DFT results

tetragonal AgAl3As2Te2 in #115, (100) in-plane biaxial strain of +0.8%
functional: r²SCAN
remark: without LO-TO splitting
top zone-centre optical mode: 374 cm^-1

orthorhombic Au2Ni3AgIn2 in #21
functional: GGA-PBEsol
remark: without LO-TO splitting
top zone-centre optical mode: 207 cm^-1

orthorhombic Pd5Ag3 in #65
functional: EAM (force field)
remark: without LO-TO splitting
top zone-centre optical mode: 202 cm^-1

tetragonal LaCuZnAl2 in #119
functional: HSE
remark: without LO-TO splitting
top zone-centre optical mode: 338 cm^-1